## titanium bismuth oxide TiBiO3 (space group R-3, No. 148)
PBE+D3(BJ) results
remark: without LO-TO splitting
ω_max(Γ): 656 cm^-1

## lead strontium zirconium oxide PbSrZr2O6 (space group P4/mmm, No. 123)
DFT-r2SCAN results
crystal density: 6.633 g/cm3
mean NN distance: 2.245 Å
lattice parameter along the a axis: 4.155 Å
c-axis lattice parameter: 8.314 Å
smallest separation between any lead atom and another atom: 2.938 Å

## ZnMgGe2O6 (space group R3, No. 146)
DFT-PBEsol results
lattice parameter along the a axis: 4.969 Å
c-axis lattice parameter: 13.83 Å
crystal density: 5.575 g/cm3
mean NN distance: 1.903 Å

## LuRu3B2 (space group P6/mmm), -3% biaxial strain in the (0001) plane
DFT-r2SCAN results
out-of-plane strain normal to (0001): 2.134 %